Calculations on the hexagonal WSe2(0001)/rhombohedral GeTe(11-20) heterointerface with r²SCAN+rVV10 with HSE06 band edges (remark: this method missed its lab check) yield a valence band lineup (film measured from the substrate) of -0.46 eV.

With r²SCAN shifted to the HSE06 gap, we obtain for Na3Np3HfS8 (R-3m) a calculated absorption onset energy minus bandgap of 0.23 eV, a direct-transition absorption onset at α = 10 × 10⁴ cm⁻¹ of 2.02 eV and a direct-transition absorption coefficient α(589 nm) of 18 per μm.

With r2SCAN meta-GGA, we obtain for WRh2Ir (Cmcm) an Ir NQCC (absolute value) of 113 MHz and a highest NQR transition frequency for Ir of 57.7 MHz.

With r²SCAN with HSE06 band edges, we obtain for a hydrogen interstitial defect in NaVO2F2 (P2_1) (growth conditions giving the lowest defect formation energy) (remark: further charges may be stable) a formation energy at the VBM for charge state 0 of 0.02 eV.

With r²SCAN + SOC, we obtain for BaYAgS3 (Cmcm) an intrinsic Seebeck coefficient at 900 K with DOS scattering of -794 uV/K.

Calculations on NiRh2Ir (I4/mmm) with r²SCAN + SOC yield an orbital magnetic moment of nickel with spins along [0 1 0.31] of 0.029 μB, an orbital magnetic moment of rhodium with spins along [0 1 0.31] of 0.008 μB and an orbital moment of Ni for a-axis magnetisation of 0.028 μB.

Calculations on SrTeS3 (Pna2_1) with r²SCAN+rVV10 yield an rms vibrational amplitude of Sr in the a direction at 298 K of 0.119 Å, a u_rms(Sr) along b at 298 K of 0.144 Å, an rms thermal displacement of Sr atoms parallel to c at 298 K of 0.159 Å, an rms vibrational amplitude of Te in the a direction at 298 K of 0.108 Å, a u_rms(Te) along b at 298 K of 0.115 Å and an rms thermal displacement of Te atoms parallel to c at 298 K of 0.117 Å.

With DD-RSH-CAM, we obtain for lithium replacing strontium in Sr2GaSbO6 (I4/m) a (0/-) CTL above the VBM of 1.60 eV and a (0/-) CTL below the CBM of 3.01 eV.

Calculations on the 197Au Mössbauer spectrum of Nb2AuZn (P21/m) with r2SCAN meta-GGA yield a quadrupole splitting (QS) at the Au site of -1.74 mm/s, an EFG tensor eigenvalue V_zz for Au of -16.2 ×10²¹ V/m² and an Au quadrupolar asymmetry parameter η_Q of 0.26.

Calculations on calcium on the sodium site in NaCaSiO3(OH) (P2_1) with DD-RSH-CAM yield a (+/-) CTL above the VBM of 6.72 eV and a (+/-) CTL below the CBM of 2.05 eV.

Calculations on Y6PtBi2 (P-62m) with r²SCAN+rVV10 yield an EFG tensor eigenvalue V_zz for Pt of 28.0 ×10²¹ V/m² and a Pt quadrupolar asymmetry parameter η_Q of 0.00.

With r2SCAN meta-GGA, we obtain for a Ge channel with an a-SrO dielectric (remark: a learned potential made the glass; this method failed its lab check) a mass density of the insulator of 4.264 g cm⁻³ and an insulator's high-frequency relative permittivity ε_∞ of 3.365.